DFT results

gas-phase reaction Al(CH3CH(CH2)CH3)2(CH3O) → Al(CH3CH(CH2)CH3)2 + CH3O; optB88-vdW//PBE0-D3(BJ) (remark: not checked against measurements); molar enthalpy of reaction at 298 K: 462.0 kJ mol⁻¹
sublimation 1/2 Fe2(C4H14NSi2)4(s) → FeC8H28N2Si4(g) (C4H14NSi2 has SMILES C[SiH](C)[N-][SiH](C)C), molecular crystal, space group P-1, 1 formula unit per primitive cell; rev-vdW-DF2 (remark: this method missed its lab check on differences between like compounds; the crystal's bond lengths may be wrong, to judge by measurements; this functional's sublimation energies depend on the pseudopotentials); sublimation energy at 0 K without ZPE: 189.6 kJ mol⁻¹; ΔH_subl at 298 K (est., static energy less 2RT): 184.7 kJ mol⁻¹